Simulation summary

La2CuSiN4 (space group C2/m)
functional: DFT-r2SCAN
net magnetic moment: 0.00 μB/atom

Cu2ZnSnO4 (space group Cmcm)
functional: r²SCAN+rVV10
net magnetic moment: 0.00 μB/atom

Ti2Se5 (space group P21/m)
functional: r²SCAN+rVV10
net magnetic moment: 0.00 μB/atom

tetragonal VRu2B (space group I-4)
functional: DFT-r2SCAN
net magnetic moment: 0.00 μB/atom

orthorhombic Li2BeC3 (space group Pmma)
functional: DFT-r2SCAN
net magnetic moment: 0.00 μB/atom

tetragonal indium(III) oxide (space group P-4m2)
functional: r²SCAN+U
net magnetic moment: 0.00 μB/atom

CuCoIn2Se5 (space group P-1)
functional: r²SCAN+rVV10
net magnetic moment: 0.00 μB/atom

tetragonal Ti11SnN11 (space group P4/mmm)
functional: DFT-r2SCAN
net magnetic moment: 0.00 μB/atom

orthorhombic Mn2Ga6P (space group P2221)
functional: DFT-r2SCAN
net magnetic moment: 0.00 μB/atom

Ti3WN6 (space group P63/mcm)
functional: DFT-r2SCAN
net magnetic moment: 0.00 μB/atom

rhombohedral Ti5V6O16 (space group R-3m)
functional: r²SCAN+U
remark: the magnetic order is undecided
net magnetic moment: 0.15 μB/atom

monoclinic SrSc2TiS6 (space group C2/c)
functional: DFT-r2SCAN
net magnetic moment: 0.00 μB/atom

triclinic LaNbO3 (space group P-1)
functional: DFT-r2SCAN
net magnetic moment: 0.00 μB/atom

orthorhombic BiGaO2(CO3) (space group P212121)
functional: r²SCAN+rVV10
net magnetic moment: 0.00 μB/atom

monoclinic Sr2TiSiO6 (space group P21)
functional: DFT-r2SCAN
net magnetic moment: 0.00 μB/atom

Mg2Ga2O5 (space group Pmma)
functional: DFT-r2SCAN
net magnetic moment: 0.00 μB/atom

tetragonal Cu2Be7O9 (space group P-4b2)
functional: r²SCAN+U
net magnetic moment: 0.00 μB/atom

orthorhombic aluminium phosphate (space group Cmmm)
functional: DFT-r2SCAN
net magnetic moment: 0.00 μB/atom

monoclinic Zn2ZrGeN4 (space group Cm)
functional: DFT-r2SCAN
net magnetic moment: 0.00 μB/atom

monoclinic W5AuBi (space group Pm)
functional: DFT-r2SCAN
net magnetic moment: 0.00 μB/atom

cubic CsLaFe12O20 (space group F23)
functional: DFT-HSE06
net magnetic moment: 0.00 μB/atom

TiTa2O7 (space group P-1)
functional: r²SCAN+rVV10
net magnetic moment: 0.00 μB/atom

orthorhombic Ga2GeO5 (space group Pnnm)
functional: DFT-r2SCAN
net magnetic moment: 0.00 μB/atom

FeB3 (space group Pmn21)
functional: DFT-r2SCAN
net magnetic moment: 0.00 μB/atom

cubic aluminum nitride (space group F-43m)
functional: DFT-r2SCAN
net magnetic moment: 0.00 μB/atom

Ag2PdAl (space group P21)
functional: DFT-r2SCAN
net magnetic moment: 0.00 μB/atom

tetragonal Zn2SiTe4 (space group I-4)
functional: r²SCAN+rVV10
net magnetic moment: 0.00 μB/atom

orthorhombic Cu2ZnMn(AsO4)2 (space group Pmma)
functional: r²SCAN+U
net magnetic moment: 0.00 μB/atom

orthorhombic CoNi2P (space group Pnma)
functional: r²SCAN+rVV10
net magnetic moment: 0.42 μB/atom

monoclinic Pt2SnVSe6 (space group Pm)
functional: r²SCAN+rVV10
remark: the magnetic order is undecided
net magnetic moment: 0.00 μB/atom

Pb2TiO6 (space group P42/mnm)
functional: r²SCAN+U+rVV10
net magnetic moment: 0.00 μB/atom

In2Sb2S (space group R-3m)
functional: rev-vdW-DF2
net magnetic moment: 0.00 μB/atom